Calculated properties

* zinc-blende gallium(III) arsenide, C–S complex (C$_{\mathrm{As}}$–S$_{\mathrm{As}}$), defect charge 0, Cs point symmetry: RPBE at r²SCAN's lattice mean distance from C to 4 Ga neighbours (for the defect's C, 64-site cell, one k-point) 2.048 Å, mean distance from S to 3 Ga neighbours (for the defect's S, 64-site cell, one k-point) 2.463 Å